Calculated properties

HSE06 on r2SCAN geometries predicts that an O atom (bonded to 2 In and 1 Ga; 3.07 Å from the defect) at an O vacancy (charge +2; the missing O was bonded to 4 In; nearest metals In at 2.3 Å, In at 2.4 Å, In at 2.5 Å, In at 2.8 Å and In at 3.0 Å) in indium gallium oxide (amorphous, 2 In per 1 Ga) (remark: such values missed their lab check; a learned potential made the glass) has a C_Q(¹⁷O) of 6.24 MHz. r²SCAN predicts that an O atom (bonded to 1 In and 3 Zn; 3.31 Å from the defect) at an O vacancy holding one H (charge +1; as H on metal; the missing O was bonded to 4 Zn; nearest metals Zn at 1.8 Å, Zn at 1.8 Å, Zn at 2.0 Å, Zn at 2.4 Å and Zn at 3.1 Å) in indium zinc oxide (amorphous, 1 In per 2 Zn) (remark: such values missed their lab check; a learned potential made the glass) has a C_Q(¹⁷O) of -1.20 MHz and an electric-field-gradient (EFG) asymmetry η of 0.66. r²SCAN predicts that an O atom (bonded to 2 In and 1 Ga; 3.69 Å from the defect) at interstitial H (charge +1; as a hydroxyl; nearest metals Ga at 2.3 Å, Ga at 2.6 Å, In at 2.6 Å, In at 3.0 Å and Ga at 3.0 Å) in amorphous InGaZnO_x (In/Ga/Zn molar ratio 2/3/1) (remark: such values missed their lab check; a learned potential made the glass) has a C_Q(¹⁷O) of 5.46 MHz and an electric-field-gradient (EFG) asymmetry η of 0.33. HSE06 on r2SCAN geometries predicts that an O atom (bonded to 1 Ga and 3 Zn at 1.84 to 2.05 Å) in gallium zinc oxide (amorphous, 1 Ga per 5 Zn) (quenched sample no. 3, free of defects) (remark: such values missed their lab check; a learned potential made the glass) has a C_Q(¹⁷O) of -3.29 MHz. HSE06 on r2SCAN geometries predicts that an O atom (bonded to 2 Ga and 1 Zn; 3.57 Å from the defect) at an O vacancy holding one H (charge -1; as H on metal; the missing O was bonded to 2 Ga and 1 Zn; nearest metals Ga at 1.4 Å, Zn at 1.8 Å, Ga at 2.2 Å, Ga at 3.1 Å and Ga at 3.2 Å) in gallium zinc oxide (amorphous, 2 Ga per 1 Zn) (remark: such values missed their lab check; a learned potential made the glass; metals trap two of the electrons; the sign means little, as η is near 1) has a C_Q(¹⁷O) of -4.32 MHz. r²SCAN predicts that an O atom (neighbours Ga at 1.81 Å (which has 4 O), Ga at 1.88 Å (5 O), In at 2.10 Å (6 O); 3.45 Å from the defect) at an O vacancy holding one H (charge +1; as H on metal; the missing O was bonded to 3 In and 1 Ga; nearest metals In at 2.1 Å, In at 2.3 Å, In at 2.3 Å, Ga at 2.4 Å and Ga at 3.7 Å) in amorphous InGaZnO_x (In/Ga/Zn molar ratio 3/2/1) (remark: such values missed their lab check; a learned potential made the glass; the sign means little, as η is near 1) has a C_Q(¹⁷O) of 3.87 MHz and an electric-field-gradient (EFG) asymmetry η of 0.90. r²SCAN gives an O atom (bonded to 4 Zn; 2.98 Å from the defect) at an O vacancy (charge +2; the missing O was bonded to 2 Ga and 2 Zn; nearest metals Zn at 2.1 Å, Ga at 2.5 Å, Zn at 2.5 Å, Ga at 3.3 Å and Ga at 3.3 Å) in amorphous In-Ga-Zn oxide (In:Ga:Zn = 1:3:6) (remark: such values missed their lab check; a learned potential made the glass; includes a lasting rearrangement of the glass) a C_Q(¹⁷O) of -2.41 MHz and an electric-field-gradient (EFG) asymmetry η of 0.80. LAK on r2SCAN geometries gives an O atom (neighbours In at 2.10 Å (which has 5 O), In at 2.22 Å (6 O), In at 2.28 Å (6 O), In at 2.31 Å (5 O); 2.45 Å from the defect) at an O vacancy holding one H (charge +1; as H on metal; the missing O was bonded to 3 In and 1 Zn; nearest metals In at 1.8 Å, In at 2.0 Å, Zn at 2.2 Å, In at 2.4 Å and In at 3.4 Å) in indium zinc oxide (amorphous, 5 In per 1 Zn) (remark: such values missed their lab check; a learned potential made the glass; includes a lasting rearrangement of the glass; the sign means little, as η is near 1) a C_Q(¹⁷O) of 1.09 MHz and an electric-field-gradient (EFG) asymmetry η of 0.97. r²SCAN gives an O atom (bonded to 1 Ga and 3 Zn; 3.34 Å from the defect) at an O vacancy with one H 2.7 Å away (charge -1; as H on metal; the missing O was bonded to 1 In, 1 Ga and 1 Zn; the metals nearest to the vacant site are Ga at 1.6 Å, Zn at 1.7 Å, In at 2.3 Å, Zn at 3.2 Å and Zn at 3.7 Å) in amorphous InGaZnO_x (In/Ga/Zn molar ratio 5/1/6) (remark: such values missed their lab check; a learned potential made the glass; it may ionize in a larger cell; metals trap two of the electrons, and in HSE06 such forms are almost never as stable as charge +1) a C_Q(¹⁷O) of -2.80 MHz and an electric-field-gradient (EFG) asymmetry η of 0.78. LAK on r2SCAN geometries gives an O atom (bonded to 4 Ga; 3.97 Å from the defect) at interstitial H (charge +1; as a hydroxyl; nearest metals Ga at 2.4 Å, Ga at 2.5 Å, Ga at 2.5 Å, Ga at 2.6 Å and Ga at 3.0 Å) in Ga2O3 with an amorphous structure (remark: such values missed their lab check; a learned potential made the glass) a C_Q(¹⁷O) of 2.09 MHz. LAK on r2SCAN geometries gives an O atom (bonded to 3 In and 1 Zn; 2.84 Å from the defect) at an O vacancy holding one H (charge -1; as H on metal; the missing O was bonded to 4 In; nearest metals In at 1.7 Å, In at 1.8 Å, In at 2.2 Å, In at 2.4 Å and Zn at 3.2 Å) in amorphous InGaZnO_x (In/Ga/Zn molar ratio 5/1/3) (remark: such values missed their lab check; a learned potential made the glass; it may ionize in a larger cell; metals trap two of the electrons, and in HSE06 such forms are almost never as stable as charge +1) a C_Q(¹⁷O) of 2.41 MHz. r²SCAN predicts that an O atom (bonded to 3 In and 1 Zn; 3.95 Å from the defect) at interstitial H (charge -1; as H on metal; nearest metals Zn at 1.8 Å, In at 1.9 Å, Zn at 2.3 Å, Zn at 2.9 Å and In at 3.5 Å) in indium zinc oxide (amorphous, 2 In per 1 Zn) (remark: such values missed their lab check; a learned potential made the glass; usually not the lowest form at this charge) has a C_Q(¹⁷O) of -2.46 MHz and an electric-field-gradient (EFG) asymmetry η of 0.79. HSE06 on r2SCAN geometries predicts that an O atom (bonded to 1 In, 1 Ga and 1 Zn; 2.65 Å from the defect) at an O vacancy holding one H (charge -1; as H on metal; the missing O was bonded to 1 In, 1 Ga and 1 Zn; nearest metals Ga at 1.8 Å, Zn at 1.9 Å, Zn at 2.5 Å, In at 2.7 Å and Ga at 3.6 Å) in amorphous InGaZnO_x (In/Ga/Zn molar ratio 2/1/2) (remark: such values missed their lab check; a learned potential made the glass; it may ionize in a larger cell; metals trap two of the electrons, and in HSE06 such forms are almost never as stable as charge +1) has a C_Q(¹⁷O) of 5.61 MHz. LAK on r2SCAN geometries gives an O atom (bonded to 3 Ga; 3.60 Å from the defect) at interstitial H (charge -1; as H on metal; nearest metals Ga at 1.7 Å, Ga at 1.8 Å, Ga at 2.7 Å, Ga at 2.9 Å and Zn at 3.2 Å) in amorphous InGaZnO_x (In/Ga/Zn molar ratio 1/4/1) (remark: such values missed their lab check; a learned potential made the glass; usually not the lowest form at this charge) a C_Q(¹⁷O) of 5.01 MHz. HSE06 on r2SCAN geometries predicts that an O atom (bonded to 1 Ga and 3 Zn at 1.90 to 2.08 Å) in amorphous Ga-Zn oxide (Ga:Zn = 1:1) (defect-free, quenched sample 4) (remark: such values missed their lab check; a learned potential made the glass) has a C_Q(¹⁷O) of 1.75 MHz. LAK on r2SCAN geometries gives an O atom (of a hydroxyl; neighbours Ga at 1.95 Å (which has 6 O), In at 2.18 Å (6 O); H at 0.984 Å; 0.98 Å from the defect) at two interstitial H from a split H2 (charge 0; as one H on metal and a hydroxyl; the metals nearest to either H are In at 1.9 Å, In at 2.4 Å, Ga at 2.4 Å, In at 2.5 Å and In at 2.9 Å) in amorphous In-Ga oxide (In:Ga = 3:1) (remark: such values missed their lab check; a learned potential made the glass) a C_Q(¹⁷O) of 5.98 MHz and an electric-field-gradient (EFG) asymmetry η of 0.85. HSE06 on r2SCAN geometries predicts that an O atom (bonded to 1 In and 3 Zn; 3.37 Å from the defect) at an O vacancy holding one H (charge +1; as H on metal; the missing O was bonded to 1 In and 3 Zn; nearest metals Zn at 1.8 Å, In at 2.1 Å, Zn at 2.5 Å, Zn at 2.6 Å and Zn at 2.9 Å) in amorphous In-Zn oxide (In:Zn = 1:3) (remark: such values missed their lab check; a learned potential made the glass) has a C_Q(¹⁷O) of 4.48 MHz. r²SCAN predicts that an O atom (bonded to 3 Ga; 2.60 Å from the defect) at interstitial H (charge -1; as a hydroxyl; nearest metals Ga at 2.4 Å, Ga at 2.6 Å, In at 2.7 Å, Ga at 2.9 Å and In at 2.9 Å) in indium gallium oxide (amorphous, 1 In per 2 Ga) (remark: such values missed their lab check; a learned potential made the glass; metals trap two of the electrons, and in HSE06 such forms are almost never as stable as charge +1; includes a lasting rearrangement of the glass) has a C_Q(¹⁷O) of 6.07 MHz and an electric-field-gradient (EFG) asymmetry η of 0.19. HSE06 on r2SCAN geometries predicts that an O atom (bonded to 1 Ga and 3 Zn; 2.92 Å from the defect) at interstitial H (charge -1; as H on metal; nearest metals Zn at 1.6 Å, Ga at 1.8 Å, Zn at 2.9 Å, Ga at 3.0 Å and Ga at 3.3 Å) in amorphous InGaZnO_x (In/Ga/Zn molar ratio 1/1/2) (remark: such values missed their lab check; a learned potential made the glass; usually not the lowest form at this charge; includes a lasting rearrangement of the glass) has a C_Q(¹⁷O) of -2.41 MHz. LAK on r2SCAN geometries gives an O atom (bonded to 4 Zn; 2.61 Å from the defect) at an O vacancy holding one H (charge -1; as H on metal; the missing O was bonded to 1 In and 3 Zn; nearest metals In at 1.6 Å, Zn at 2.0 Å, Zn at 2.0 Å, Zn at 2.2 Å and Zn at 3.1 Å) in amorphous In-Ga-Zn oxide (In:Ga:Zn = 2:1:3) (remark: such values missed their lab check; a learned potential made the glass; it may ionize in a larger cell; metals trap two of the electrons, and in HSE06 such forms are almost never as stable as charge +1) a C_Q(¹⁷O) of 1.77 MHz. HSE06 on r2SCAN geometries gives an O atom (bonded to 1 Ga and 2 Zn; 3.47 Å from the defect) at interstitial H (charge -1; as a hydroxyl; nearest metals Ga at 2.5 Å, Ga at 2.8 Å, Ga at 2.8 Å, Ga at 2.8 Å and Zn at 3.2 Å) in gallium zinc oxide (amorphous, 5 Ga per 1 Zn) (remark: such values missed their lab check; a learned potential made the glass; metals trap two of the electrons) a C_Q(¹⁷O) of 4.85 MHz. r²SCAN gives an O atom (of a hydroxyl; neighbours Ga at 1.91 Å (which has 5 O), Zn at 2.07 Å (5 O); H at 0.971 Å; 0.97 Å from the defect) at interstitial H (charge +1; as a hydroxyl; nearest metals Ga at 2.3 Å, Ga at 2.4 Å, Zn at 2.5 Å, Zn at 2.9 Å and Ga at 3.1 Å) in amorphous InGaZnO_x (In/Ga/Zn molar ratio 1/3/2) (remark: such values missed their lab check; a learned potential made the glass; includes a lasting rearrangement of the glass) a C_Q(¹⁷O) of -6.45 MHz and an electric-field-gradient (EFG) asymmetry η of 0.75. r²SCAN predicts that an O atom (bonded to 2 Ga and 1 Zn at 1.84 to 1.97 Å) in gallium zinc oxide (amorphous, 1 Ga per 2 Zn) (quenched sample no. 6, free of defects) (remark: such values missed their lab check; a learned potential made the glass) has a C_Q(¹⁷O) of 5.71 MHz and an electric-field-gradient (EFG) asymmetry η of 0.42. LAK on r2SCAN geometries gives an O atom (neighbours Ga at 1.82 Å (which has 4 O), Ga at 1.87 Å (5 O), In at 2.19 Å (5 O); 2.65 Å from the defect) at interstitial H (charge -1; as H on metal; nearest metals In at 1.8 Å, Ga at 2.9 Å, Ga at 3.0 Å, Ga at 3.2 Å and Ga at 3.3 Å) in indium gallium oxide (amorphous, 1 In per 1 Ga) (remark: such values missed their lab check; a learned potential made the glass; usually not the lowest form at this charge; the sign means little, as η is near 1) a C_Q(¹⁷O) of -5.39 MHz and an electric-field-gradient (EFG) asymmetry η of 0.98. r²SCAN predicts that an O atom (bonded to 1 In and 2 Zn; 2.15 Å from the defect) at interstitial H (charge +1; as a hydroxyl; nearest metals Ga at 2.5 Å, In at 2.7 Å, In at 3.0 Å, Zn at 3.0 Å and Ga at 3.1 Å) in amorphous InGaZnO_x (In/Ga/Zn molar ratio 1/2/1) (remark: such values missed their lab check; a learned potential made the glass) has a C_Q(¹⁷O) of 4.78 MHz and an electric-field-gradient (EFG) asymmetry η of 0.64. LAK on r2SCAN geometries gives an O atom (bonded to 1 In and 3 Zn; 3.71 Å from the defect) at an O vacancy (charge 0; the missing O was bonded to 1 In and 2 Zn; nearest metals Zn at 1.7 Å, In at 1.8 Å, Zn at 2.3 Å, Zn at 3.4 Å and Zn at 3.5 Å) in indium zinc oxide (amorphous, 1 In per 1 Zn) (remark: such values missed their lab check; a learned potential made the glass; the structure isn't a minimum in HSE06) a C_Q(¹⁷O) of 3.15 MHz. HSE06 on r2SCAN geometries gives an O atom (bonded to 1 In, 1 Ga and 1 Zn; 3.90 Å from the defect) at interstitial H (charge -1; as a hydroxyl; nearest metals Zn at 2.5 Å, Ga at 2.7 Å, In at 2.7 Å, Zn at 2.7 Å and In at 2.9 Å) in amorphous InGaZnO_x (In/Ga/Zn molar ratio 3/1/1) (remark: such values missed their lab check; a learned potential made the glass; it may ionize in a larger cell; metals trap two of the electrons, and in HSE06 such forms are almost never as stable as charge +1) a C_Q(¹⁷O) of 4.76 MHz. r²SCAN gives an O atom (bonded to 3 In; 3.39 Å from the defect) at an O vacancy holding one H (charge -1; as H on metal; the missing O was bonded to 1 In, 1 Ga and 1 Zn; nearest metals Ga at 1.5 Å, In at 1.8 Å, Zn at 2.1 Å, In at 3.6 Å and In at 3.6 Å) in amorphous InGaZnO_x (In/Ga/Zn molar ratio 2/1/1) (remark: such values missed their lab check; a learned potential made the glass; it may ionize in a larger cell; metals trap two of the electrons, and in HSE06 such forms are almost never as stable as charge +1) a C_Q(¹⁷O) of 5.50 MHz and an electric-field-gradient (EFG) asymmetry η of 0.07. LAK on r2SCAN geometries gives an O atom (bonded to 1 In, 1 Ga and 1 Zn; 2.97 Å from the defect) at an O vacancy holding one H (charge -1; as H on metal; the missing O was bonded to 1 In, 1 Ga and 2 Zn; nearest metals Ga at 1.7 Å, Zn at 1.9 Å, In at 2.1 Å, Zn at 2.2 Å and Zn at 3.4 Å) in amorphous InGaZnO4 cooled from the melt at 270 K/ps (remark: such values missed their lab check; a learned potential made the glass; metals trap two of the electrons, and in HSE06 such forms are almost never as stable as charge +1) a C_Q(¹⁷O) of 3.69 MHz. r²SCAN gives an O atom (bonded to 4 In; 3.26 Å from the defect) at an O vacancy (charge 0; the missing O was bonded to 4 In; nearest metals In at 2.0 Å, In at 2.2 Å, In at 2.5 Å, In at 2.5 Å and In at 3.4 Å) in In2O3 with an amorphous structure (remark: such values missed their lab check; a learned potential made the glass; it may ionize in a larger cell) a C_Q(¹⁷O) of 2.13 MHz and an electric-field-gradient (EFG) asymmetry η of 0.31. r²SCAN predicts that an O atom (of a hydroxyl; neighbours Zn at 2.01 Å (which has 4 O), Zn at 2.14 Å (4 O), In at 2.49 Å (6 O); H at 0.976 Å; 0.98 Å from the defect) at interstitial H (charge +1; as a hydroxyl; nearest metals Zn at 2.4 Å, Zn at 2.4 Å, Zn at 2.6 Å, Zn at 2.6 Å and In at 2.7 Å) in amorphous In-Zn oxide (In:Zn = 1:5) (remark: such values missed their lab check; a learned potential made the glass) has a C_Q(¹⁷O) of -5.47 MHz and an electric-field-gradient (EFG) asymmetry η of 0.02. LAK on r2SCAN geometries predicts that an O atom (bonded to 3 Ga; 3.53 Å from the defect) at an O vacancy (charge +2; the missing O was bonded to 3 Ga; nearest metals Ga at 1.8 Å, Ga at 2.3 Å, Ga at 2.4 Å, Ga at 2.5 Å and In at 3.5 Å) in amorphous In-Ga oxide (In:Ga = 1:5) (remark: such values missed their lab check; a learned potential made the glass) has a C_Q(¹⁷O) of 4.91 MHz.